near-interface trivalent carbon defect (C in place of a top-layer Si, bound to three C) in model 4 of the polar-face SiO$_{2}$/4H-SiC stack, 0.9 Å into the 4H-SiC from interface 1, the Si face, (0001), of 4H-SiC against SiO2, total charge 0, reaction: C• + H2O → C-OH + H
functional: r2SCAN+rVV10
remark: one path at one site in one model; not checked against measurements
forward reaction barrier: 2.23 eV
reverse barrier: 0.71 eV
ΔE$_{rxn}$: 1.52 eV

gas-phase reaction Ga(NHtBu)3 → Ga(NH2)(NHtBu)2 + Me2C=CH2
functional: transition-state theory on PBE0-D3(BJ)
remark: not checked against measurements
log10 of the high-pressure-limit rate constant in s⁻¹ at 200 °C: -16.2
log10 of the high-pressure-limit rate constant in s⁻¹ at 300 °C: -11.1
log10 of the high-pressure-limit rate constant in s⁻¹ at 400 °C: -7.5

an isolated pair of neutral Ru and Sb atoms, lowest electronic state found, spin-unrestricted
functional: scalar-relativistic ωB97M-V
remark: unlike r2SCAN's
number of excess majority-spin electrons at a distance of 0.6 Å: 1

gas-phase CHF$_{2}$CH$_{2}$ fragmentation yielding CHF$_{2}$ and CH$_{2}$, parent molecule: 2,2-difluoroethyl radical
functional: CCSD(T)//ωB97X-D3(BJ)
remark: not checked against measurements
bond strength (BDE, 0 K): 4.36 eV

O atom loss from gaseous GaO$_{2}$ to form GaO
functional: r2SCAN-D4//ωB97X-D3(BJ)
remark: not checked against measurements
bond strength (BDE, 0 K): 3.36 eV

gas-phase reaction Ti(CH3CH(CH3)O)4 → Ti(CH3CH(CH3)O)3(CH3CHO) + CH3
functional: ωB97M(2)//PBE0-D3(BJ)
remark: not checked against measurements
molar enthalpy of reaction at 298 K: 360.2 kJ mol⁻¹

gaseous P(OEt), name: ethoxophosphorus
functional: B2GP-PLYP-D3(BJ)//ωB97X-D3(BJ)
remark: the singlet is spin-contaminated, so the true gap is probably about twice this
singlet–triplet electronic energy gap (E$_{S}$ − E$_{T}$): 0.29 eV

monoclinic HfO2 [P21/c], Nb on Hf's site next to a vacancy of O, on the O site with 4 Hf neighbours at a mean 2.20 Å, net spin 1 μB at charge -2 and 2 μB at charge -3, in a metastable form at charge -3
functional: HSE06
remark: one charge would lose its carrier to a band
generalized coordinate change ΔQ, charge states -2/-3: 2.52 amu^½ Å
largest atomic displacement between the -2 and -3 charge states: 0.18 Å

In$_{2}$O$_{3}$ with an amorphous structure, O atom (bonded to 3 In; to 4 In without the defect; 3.86 Å from the defect) at interstitial H (charge -1; as a hydroxyl; nearest metals In at 2.6 Å, In at 2.7 Å, In at 2.8 Å, In at 2.9 Å and In at 2.9 Å)
functional: r2SCAN
remark: not checked against measurements; a learned potential made the glass; it may ionize in a larger cell; metals trap two of the electrons, and in HSE06 such forms are almost never as stable as charge +1; includes a lasting rearrangement of the glass; without the cell's charged background, about 0.2 eV higher per unit of positive charge; with the core hole its sign may differ
initial-state O 1s core-level shift (CLS) from the mean O binding energy in the defect-free film: 0.36 eV
O 1s binding energy shift without final-state effects, relative to the same atom in the absence of the defect: 0.34 eV

amorphous gallium zinc oxide (2:1 Ga:Zn) with one O replaced by Cl, O position with first-shell Ga at 1.84, 1.88 Å and Zn at 1.96 Å in the undefected host, E$_{F}$ at the CB minimum, (1/2)Cl$_{2}$ and (1/2)O$_{2}$ as energy references
functional: DD-PBE0
remark: a learned potential made the glass; not checked against measurements; one site in one model; includes a lasting rearrangement of the glass
formation energy at charge -1: 2.42 eV

the reaction Mo(CH2CHCH2)Cp(CO)2* → MoCp(CO)2* + CH2CHCH2* on Mo(110)
functional: r2SCAN+rVV10//rev-vdW-DF2
remark: the same calculation in rev-vdW-DF2 missed its lab check; it probably has a faster way to split; only an estimate, as no saddle converged
reaction barrier measured from the adsorbed reactant: 0.15 eV
transition-state energy referenced to the vapour-phase reactant: -5.59 eV

amorphous SiOₓ with x = 1.5 (modelled as Si44O66), one H2 molecule, at one cell's bottleneck, in a ring of 7 Si and 7 O atoms, centred 2.29 Å from the nearest atom of the undisturbed glass, closest contact H to O 2.36 Å
functional: r2SCAN+rVV10
remark: the glass is a bond-switching model
jump length across the barrier: 6.0 Å
max net atomic shift over the hop (glass atoms only): 0.1 Å
diffusion barrier of that individual hop from its less stable site, with coarser settings: 0.37 eV
single-hop migration barrier from the deeper site (coarser settings): 0.40 eV

diamond cubic Si [Fd-3m], As on Si's site next to interstitial F, charge +1, spin 1/2, about Cs symmetry, nucleus: As with 4 Si at 2.39 to 2.42 Å, part of the defect, 2.4 Å from the atom with the most spin
functional: DD-PBE0 on HSE06 geometries
remark: this charge is never the stable one; probably depends on the cell's size; the isotropic part lacks core polarization
Fermi contact hyperfine constant of ⁷⁵As: 456 MHz
axial component T of the As-75 hyperfine tensor (A∥ = a$_{iso}$ + 2T): 6.74 MHz

gas-phase EI fragmentation SnCl$_{3}$(NC$_{4}$H$_{8}$) + e⁻ → [NC$_{4}$H$_{8}$]⁺ (rearrangement ion) + SnCl$_{3}$ + 2e⁻, ligand: pyrrolidino
functional: PBE0-D3(BJ)//ωB97X-D3(BJ)
remark: not checked against measurements
0 K thermochemical limit for the reaction: 7.60 eV

beta-gallium oxide [C2/m], zinc dopant on a gallium site (ZnGa), charge 0, spin 1/2, on the Ga site with 4 O at a mean 1.84 Å, about Cs symmetry, nucleus: O with 3 Ga at 1.84 to 1.92 Å, 2.78 Å from the atom with the most spin, mean of 2 alike
functional: r2SCAN on HSE06 geometries
remark: in a test radical the isotropic part was over 25% off the all-electron value
isotropic ¹⁷O hyperfine constant A$_{iso}$: -2.34 MHz
anisotropic part b of the ¹⁷O hyperfine interaction (A∥ = a$_{iso}$ + 2b): -4.54 MHz

gaseous Ca(dmae)2, dmae: 2-dimethylaminoethoxo
functional: PBE0-D3(BJ)
d_Ca-O (central atom-ligand bond): 2.127 Å
d_Ca-N (central atom-ligand bond): 2.520 Å
intrinsic atomic orbital charge on the central Ca: 1.81 e
q(Ca) of the central atom from Bader analysis: 1.60 e

GaN (gallium nitride), arsenic–vacancy defect pair (AsN–VGa), charge -2, spin 1/2, about Cs symmetry, nucleus: Ga with 4 N at 1.87 to 1.98 Å, 3.09 Å from the atom with the most spin, mean of 3 alike
functional: r2SCAN on HSE06 geometries
remark: the isotropic part lacks core polarization; in a test radical the isotropic part was over 25% off the all-electron value
gallium-69 contact hyperfine constant: -21.0 MHz
⁶⁹Ga anisotropic hyperfine parameter b (A∥ = a + 2b): 0.54 MHz

Al in place of Ta in the a-HfO$_{2}$ stack between TaN(001) electrodes, interface 1, first electrode layer from the oxide, 5 nitrogen and 1 oxygen neighbours, N = 8.0×10¹³ cm⁻²
functional: LAK
remark: one site in one model; not checked against measurements
formation energy at the electrode's Fermi level (against fcc Al and bcc Ta): -0.52 eV

the reaction 5/8 Mo3Si(s) + SiH2Cl2(g) → 3/8 Mo5Si3(s) + 1/2 SiCl4(g) + H2(g)
functional: rev-vdW-DF2
remark: not checked against measurements
electronic energy of reaction: -0.46 eV
reaction free energy at 200 °C with each gas at 1 bar: -0.65 eV
reaction free energy at 300 °C with each gas at 1 bar: -0.68 eV
reaction free energy at 400 °C with each gas at 1 bar: -0.71 eV

CuAuSn [I4/mmm], (110) top surface, current along [1-10], single crystal with fully diffuse surfaces
functional: r2SCAN + a Boltzmann size-effect model
remark: not checked against measurements; its bulk resistivity comes from a calculation that missed its lab check
295 K resistivity of a square nanowire, 5 nm × 5 nm cross-section: 22.8 μΩ·cm
295 K resistivity of a square nanowire, 10 nm × 10 nm cross-section: 15.8 μΩ·cm
295 K resistivity of a square nanowire, 20 nm × 20 nm cross-section: 12.4 μΩ·cm

CH$_{2}$NH(ads) on NbSi$_{2}$(10-12) with Si termination
functional: rev-vdW-DF2
change in zero-point energy upon adsorption: 0.08 eV
total net Bader charge summed over the adsorbate atoms: -1.29 e
ΔΦ$_{ads}$ at an area of 1.53 nm² per adsorbate: -0.47 eV
maximum harmonic vibrational wavenumber of the adsorbate: 3369 cm^-1

gaseous ReO3(OMe), name: methoxotrioxorhenium
functional: binary-encounter-Bethe (BEB) theory on Hartree-Fock orbitals with an ωB97M-V threshold
remark: not checked against measurements; Hartree-Fock's electronic state may differ from DFT's
maximum total EI cross section: 11.0 Å²
E(σ$_{max}$) for electron-impact ionization: 98 eV

(101) face of alpha-cristobalite SiO$_{2}$ carrying 4.9 hydroxyls per square nanometre as single silanols, C atom (bonded to H, O and 2 C) of intact adsorbed AlMe2(OiPr), adsorbed at an areal density of 0.61/nm²
functional: r2SCAN ΔSCF on r2SCAN+rVV10 geometries
remark: not checked against measurements
C 1s core-level shift (CLS) referenced to the C atom with H, O and 2 C neighbors in gas-phase Al(CH3)2(OiPr): -0.11 eV
initial-state part of the C 1s shift (relative to C bonded to H, O and 2 C in gaseous AlMe2(OiPr)): 0.51 eV
final-state (screening) part of the C 1s shift (relative to C bonded to H, O and 2 C in gaseous AlMe2(OiPr)): -0.62 eV

amorphous InGaZnO$_{4}$ quenched at 270 K/ps, O atom (bonded to 1 In, 1 Ga and 1 Zn; 3.44 Å from the defect) at an O vacancy (charge +2; the missing O was bonded to 1 In, 2 Ga and 1 Zn; nearest metals Ga at 2.1 Å, In at 2.2 Å, Ga at 2.3 Å, Zn at 2.4 Å and Ga at 3.6 Å)
functional: HSE06 on r2SCAN geometries
remark: such values missed their lab check; a learned potential made the glass
NQCC C_Q for ¹⁷O: 5.19 MHz